RbKSe (P42/mmc)
functional: PBEsol
min. optical phonon freq. at Γ (imag. as negative): 58.33 cm⁻¹
ε_∞ (isotropic average): 3.392
mean long-wavelength refractive index: 1.842

Cd4Zn3S6Se (R3m), at 1 GPa
functional: PBEsol
min. optical phonon freq. at Γ (imag. as negative): 23.83 cm⁻¹

RaBaSe2 (R-3m)
functional: HISS
min. optical phonon freq. at Γ (imag. as negative): 63.38 cm⁻¹

Y2C3N6 (C2/m), under biaxial strain of -4.5% in the (001) plane, other dimensions fixed
functional: PBEsol
min. optical phonon freq. at Γ (imag. as negative): 116.6 cm⁻¹

HfAs2O6F2 (P-3m1), in the HfP2O6F2 lattice
functional: rVV10
min. optical phonon freq. at Γ (imag. as negative): -112.3 cm⁻¹

MgCdSeS (P1)
functional: HSE06
min. optical phonon freq. at Γ (imag. as negative): 42.63 cm⁻¹

MgCdZnO3 (P-3m1), under uniaxial strain of -3% in the [0001] direction, other dimensions fixed
functional: PBEsol
min. optical phonon freq. at Γ (imag. as negative): 64.61 cm⁻¹

SrCaZr2O6 (Imm2)
functional: r2SCAN
min. optical phonon freq. at Γ (imag. as negative): 23.12 cm⁻¹

Mg2Zn5S7 (R3m)
functional: r2SCAN
min. optical phonon freq. at Γ (imag. as negative): 34.70 cm⁻¹
orientation-averaged phonon thermal conductivity at 300 K: 16.26 W/(m K)
κ_L perpendicular to c at 300 K: 18.86 W/(m K)
c-axis lattice thermal conductivity at 300 K: 11.06 W/(m K)
κ_l,avg (300 K, no isotope scattering): 17.05 W/(m K)

Ge2N2O (Cmc21)
functional: PET-OMAD-S (machine-learned potential)
min. optical phonon freq. at Γ (imag. as negative): 133.1 cm⁻¹

Hg2ZnSeTe2 (Cm)
functional: Stillinger-Weber (force field)
min. optical phonon freq. at Γ (imag. as negative): 50.25 cm⁻¹

SrPbSO6 (P312)
functional: PBEsol
min. optical phonon freq. at Γ (imag. as negative): 65.97 cm⁻¹
ε_∞ (isotropic average): 4.299
mean long-wavelength refractive index: 2.073
birefringence (n_e − n_o): -0.419

RbSbF6 (R-3)
functional: PBEsol
min. optical phonon freq. at Γ (imag. as negative): 31.15 cm⁻¹

Al4TiGeO10 (Amm2)
functional: HSE06
min. optical phonon freq. at Γ (imag. as negative): 162.4 cm⁻¹

GeBiSe3 (R-3), in the SiBiSe3 lattice
functional: PET-OMat-S+D3(BJ) (machine-learned potential)
min. optical phonon freq. at Γ (imag. as negative): 24.11 cm⁻¹

Ru3Pd3Ge2Si (P-6)
functional: PET-OMAD-S (machine-learned potential)
min. optical phonon freq. at Γ (imag. as negative): 63.69 cm⁻¹

Al4AsSe3 (I4/mmm), in the Al4AsS3 lattice
functional: SevenNet-0 (machine-learned potential)
min. optical phonon freq. at Γ (imag. as negative): 41.46 cm⁻¹

Mg4Rh3Cu (R-3m)
functional: PET-OMat-S (machine-learned potential)
min. optical phonon freq. at Γ (imag. as negative): 97.34 cm⁻¹

Ba2Ag2SeTeBr2 (P4mm)
functional: HSE06
min. optical phonon freq. at Γ (imag. as negative): 21.56 cm⁻¹

K5H3F2 (C2/m)
functional: PBEsol
min. optical phonon freq. at Γ (imag. as negative): 81.46 cm⁻¹

GeSi7C2 (R3m)
functional: r2SCAN
min. optical phonon freq. at Γ (imag. as negative): 85.86 cm⁻¹

NiAu (P4/nmm), at 2 GPa
functional: EAM (force field)
remark: doubtful: it relaxed to a cell whose proportions differ from the given one's by over 8%
min. optical phonon freq. at Γ (imag. as negative): 79.31 cm⁻¹

Sr2AsCl (R-3m)
functional: PBEsol
min. optical phonon freq. at Γ (imag. as negative): 86.29 cm⁻¹

SrCa3S4 (P4/mmm), under uniaxial strain of +1.5% in the [110] direction, other dimensions fixed
functional: PET-OMat-S (machine-learned potential)
min. optical phonon freq. at Γ (imag. as negative): 72.84 cm⁻¹

Sn3Si6C (Imm2)
functional: PBEsol
min. optical phonon freq. at Γ (imag. as negative): 52.91 cm⁻¹

AgTlI2 (I4/mcm), at 2 GPa
functional: PBEsol
min. optical phonon freq. at Γ (imag. as negative): 23.60 cm⁻¹

EuPtSn2Si (I4mm)
functional: PBEsol
min. optical phonon freq. at Γ (imag. as negative): 64.60 cm⁻¹

RbCsPtC2 (P3m1)
functional: LDA
min. optical phonon freq. at Γ (imag. as negative): 34.16 cm⁻¹

SnPbGe3Si3 (Pm), +1% biaxial strain in the (001) plane
functional: PET-OMAD-S (machine-learned potential)
min. optical phonon freq. at Γ (imag. as negative): 41.11 cm⁻¹

KGaSe2 (C2/c)
functional: PET-OMAD-S (machine-learned potential)
min. optical phonon freq. at Γ (imag. as negative): 24.29 cm⁻¹

TiCoGe (P-62m), (0001) plane strained biaxially by +2.4%
functional: PET-OMat-S (machine-learned potential)
min. optical phonon freq. at Γ (imag. as negative): 28.45 cm⁻¹

Sr2Au3Ge (R-3m), under biaxial strain of +1.5% in the (0001) plane, other dimensions fixed
functional: PBEsol
min. optical phonon freq. at Γ (imag. as negative): 38.02 cm⁻¹